Computed values

optPBE-vdW predicts that a 2D sheet of CrPO5 (P4/n, #85) (1 layer) has a VBM depth below vacuum of 7.38 eV.
DFT (LDA) gives intermetallic Hf3Ir2CuAl3 (P-62m, #189) (remark: doubtful) an electronic density of states near the Fermi level (within about 0.2 eV) of 0.369 states/eV per atom.
r²SCAN+D3(BJ)-ATM gives the (110) face of Sr2ZnPAs (Cmc21, #36) (8.2 Å film) a surface energy σ of 1.02 J/m².
r²SCAN+D4 predicts that intermetallic SrMg2Ag4 (I4/mmm, #139) has an electronic density of states near the Fermi level (within about 0.4 eV) of 0.349 states/eV per atom.
DFT-PBEsol predicts that a Ca atom occupying a Sc lattice site (CaSc) (site 2 of 2) in ordered Sc0.5In0.25Al0.25N (P4mm, #99) (1 in 8) (remark: doubtful) has a cell spin magnetic moment of 0.190 μB and a largest single-site spin moment (m_max) of 0.017 μB.
HSE03 gives the (110) face of intermetallic Ta3Au (P4/mmm, #123) (9.5 Å film) (remark: doubtful) an electronic density of states near the Fermi level (within about 0.2 eV) of 0.761 states/eV per atom.
DFT-PBEsol predicts that a B atom occupying an O lattice site (BO) in Zr6NO (P-31c, #163) (1 in 4) has a substitution energy of 5.48 eV.
MACE-MPA-0 (machine-learned potential) gives Ba5CaMg4 (P4/mmm) a C44 of 17.16 GPa, a polycrystalline Poisson's ratio ν (Hill average) of 0.214, a speed of sound (longitudinal, polycrystalline) of 3.171 km/s, a transverse wave speed cT in a polycrystalline solid of 1.913 km/s and a Debye temperature derived from elastic moduli of 179.9 K.
MACE-MPA-0 (machine-learned potential) gives FeRh3Al2 (P4/mmm) a GH of 92.63 GPa, an E_Hill of 242.0 GPa, a C11 of 309.3 GPa, a C12 of 137.3 GPa, a C13 of 173.6 GPa and a C33 of 287.7 GPa.
TPSS gives a 2D sheet of GeSe (R-3m, #166) (4 layers) a hole eff. mass (directional harmonic avg.) of 0.401 mₑ.
DFT-r2SCAN gives the (001) face of intermetallic TiW2 (I4/mmm, #139) (14.2 Å film) a work function Φ of 4.03 eV.
DFT-r2SCAN gives a Eu atom occupying a La lattice site (EuLa) in barium lanthanum niobium oxide Ba2LaNbO6 (C2/m, #12) (1 in 4) a cell spin magnetic moment of 6 μB and a largest single-site spin moment (m_max) of 5.936 μB.
DFT-PBEsol gives the (100) face of intermetallic Ag4Cu (P4/nmm, #129) (5.7 Å film) (remark: doubtful: the cells may differ in a second way, such as a distortion that only some of them made, so their differences needn't come from the stated change) a work function Φ of 4.45 eV.
DFT (LDA) gives Ge substituting for Be in BeO (P42/mnm) (1 in 16) a median photon energy hν for optical transitions of 11.84 eV.
r²SCAN+rVV10 predicts that Cu3Au-type PtNi3 has an electronic density of states near the Fermi level (within about 0.4 eV) of 1.124 states/eV per atom, a near-EF spin polarization of -72.16 % and a largest single-site spin moment (m_max) of 0.894 μB.
DFT-r2SCAN gives a neutral Ca antisite on the Mg site (CaMg) in intermetallic CaMg2Cu4 (I4/mmm, #139) (28-atom cell) an electronic density of states near the Fermi level (within about 0.4 eV) of 0.370 states/eV per atom.
LAK gives an In atom occupying a Ge lattice site (InGe) (site 1 of 3) in lanthanum nickel aluminum germanide La2Ni3AlGe4 (C222, #21) (1 in 12) (remark: doubtful: it includes the strain energy of another functional's geometry) a substitution energy of 0.72 eV.
DFT-r2SCAN predicts that CrMn2Ni (Fm-3m) (remark: doubtful: the run may have ended in a false, metastable or unconverged electronic or spin state) has a net spin moment of 3.01 μ_B/atom.
DFT-r2SCAN gives the (101) face of Hf4SiP (P4/mcc, #124) (10.1 Å film) an average nearest-neighbor distance ⟨dNN⟩ of 2.666 angstrom, a distance between the top and bottom atomic planes of the slab of 8.608 angstrom and a shortest interatomic distance d_min of 2.551 angstrom.
Measurements on Pb4SO7 (phase not stated) find a formation enthalpy of -403 kcal/mol (298 K). MS2 gives Pb4SO7 (R3, #146) (remark: doubtful: it includes the strain energy of another functional's geometry) a formation energy per atom of -0.71 eV atom⁻¹.
DFT-PBEsol gives ordered Mg0.2Zn0.8Se0.8Te0.2 (Cm, #8) a formation energy per atom of -0.71 eV atom⁻¹.
DFT-HSE06 gives the (100) face of intermetallic Zn7Al (I4/mmm, #139) (3.9 Å film) an electronic density of states near the Fermi level (within about 0.2 eV) of 0.362 states/eV per atom.
DFT-r2SCAN predicts that a neutral W vacancy defect (Va_W) (next to 3 Hf, 12 V and 1 W) in intermetallic HfV8W3 (P3m1, #156) (36-atom cell) has an electronic density of states near the Fermi level (within about 0.4 eV) of 0.912 states/eV per atom.
r²SCAN+D3(BJ) predicts that a Lu atom occupying a Ca lattice site (Lu_Ca) in calcium vanadium oxide CaV2O5 (P21/m, #11) (1 in 4) (remark: doubtful) has a cell spin magnetic moment of 0.003 μB and a largest single-site spin moment (m_max) of 0.963 μB.